DFT results

Task: estimate the LDA result for TaBiBa2O6 (R-3, rhombohedral) (+2.4% shear, axes [1-100] and [0001]) (remark: doubtful).
Answer: hole effective mass (harmonic mean over directions) 0.414 mₑ

Task: estimate the rVV10 result for C14H12O8S4 (P-1) (+3.6% uniaxial strain along [100]) (remark: doubtful: the cell isn't fully relaxed).
Answer: hole effective mass (harmonic mean over directions) 2.189 mₑ, elastic strain energy 0.571 meV/atom and tension-positive uniaxial stress 0.462 GPa

Q: What does GLLB-SC give for zinc metagermanate ilmenite?
A: The hole effective mass (harmonic mean over directions) is 2.321 mₑ.

Q: What does rVV10 give for C8Br8O2Te2 (P-1)?
A: The hole effective mass (harmonic mean over directions) is 1.292 mₑ, the G_Hill is 6.10 GPa, the Young's modulus (Voigt–Reuss–Hill average) is 16.08 GPa and the Poisson's ratio νH in the Hill approximation is 0.318.

Task: estimate the rVV10 result for β-acetonitrile (C2H3N) (Cmc21) (remark: doubtful).
Answer: hole effective mass (harmonic mean over directions) 1.755 mₑ

Q: What does HSE06 give for ZrMnCu2S4 (Fmm2, orthorhombic)?
A: The hole effective mass (harmonic mean over directions) is 1.456 mₑ and the maximum atom-resolved spin moment is 4.443 Bohr magnetons.

Q: What does PBEsol give for Sr2Ba2Se3Te (Pmmm, orthorhombic) (-1% biaxial strain parallel to (001))?
A: The hole effective mass (harmonic mean over directions) is 0.376 mₑ, the elastic strain energy is 1.965 meV/atom and the mean biaxial stress (tension positive) is -0.801 GPa.

Task: estimate the r2SCAN-L result for LiSn2Cl5 (P1) (+3% biaxial strain in the (001) plane, other dimensions held).
Answer: hole effective mass (harmonic mean over directions) 1.308 mₑ